NdH2O2Cl [P21/m], (010) surface, 5.7 Å film / PBEsol / CBM depth below vacuum: 4.18 eV
ordered Mg₀.₂₅Cd₀.₅Zn₀.₂₅O [#8], neutral Zn vacancy (site 1 of 2), 32-atom cell / PBEsol / net spin magnetization integrated over the cell: 1.901 μ_B / maximum site-projected spin moment: 0.484 μ_B
tetragonal WO₃ [#130] / HSE06 / computed largest gap near E_F: 2.005 eV / computed energy gap between occupied and unoccupied states: 2.005 eV; vs experimental value: WO3 (phase not stated): band gap = 2.7 eV (indirect, approximate)
wurtz-stannite Cu₂MgSiS₄, Cl substituting for S (site 2 of 3), 1 in 16 / PBEsol / net spin magnetization integrated over the cell: 1 μ_B / maximum site-projected spin moment: 0.248 μ_B